DFT results

amorphous tin aluminum gallium zinc oxide (Al/(Sn+Al+Ga+Zn) = 0.3, Ga/(Sn+Al+Ga+Zn) = 0.2, Zn/(Sn+Al+Ga+Zn) = 0.13) by r²SCAN (remark: a learned potential made the glass) -> low-frequency dielectric constant 13.7
amorphous SiAlON (30.3 at.% Si, 11.2 at.% Al, 21.1 at.% O and 37.5 at.% N) by r²SCAN with HSE06's shift (remark: a learned potential made the glass) -> calculated Tauc gap 5.04 eV, refractive index at 633 nm 1.889
amorphous Si0.57C0.291N0.139:H (21 at.% H, 2.408 g/cc) by r²SCAN (remark: a learned potential made the glass) -> low-frequency dielectric constant 9.51
amorphous SiYON (26.2 at.% Si, 9.2 at.% Y, 61.4 at.% O and 3.2 at.% N) by HSE (remark: a learned potential made the glass) -> calculated gap with tail states 5.19 eV
amorphous Zr50Ta36Hf14 oxide by r²SCAN+rVV10 (remark: a learned potential made the glass) -> density (d) 6.946 g/cm3, E 117 GPa, mean cationic coordination number ⟨CN⟩ 6.22, average nearest-neighbor bond length 2.074 angstrom, E_form -3.42 eV atom⁻¹
amorphous Te-Sb-Ge (36 at.% Sb and 19 at.% Ge, balance Te) by r²SCAN with HSE06's shift (remark: a learned potential made the glass) -> refractive index at 1550 nm 5.152
amorphous Fe-B-Ta (12 at.% B and 6 at.% Ta, balance Fe) by r²SCAN (remark: a learned potential made the glass) -> density (d) 8.352 g/cm3, average coordination number 12.4, average nearest-neighbor bond length 2.548 angstrom, E_form 0.0727 eV atom⁻¹
amorphous Te-Se-Ge (38 at.% Se and 23 at.% Ge, balance Te) by r²SCAN (remark: a learned potential made the glass) -> low-frequency dielectric constant 14.5
amorphous Ge44Sb25Se31 by r²SCAN+rVV10 (remark: a learned potential made the glass) -> density (d) 5.165 g/cm3, E 36.8 GPa, average coordination number 3.20, average nearest-neighbor bond length 2.574 angstrom, E_form -0.00311 eV atom⁻¹
amorphous S-Te-Ge-Si (35.3 at.% Te, 9 at.% Ge and 9 at.% Si, balance S) by a learned potential -> mass per unit volume 3.581 g/cm3, number density of atoms 31.24 atoms/nm³, average coordination number 2.439
amorphous Sn79Ga21 oxide by r²SCAN with HSE06's shift (remark: a learned potential made the glass) -> calculated Tauc gap 2.21 eV, refractive index at 633 nm 2.066
amorphous B69Ca21Si10 oxide by r²SCAN (remark: a learned potential made the glass) -> low-frequency dielectric constant 5.79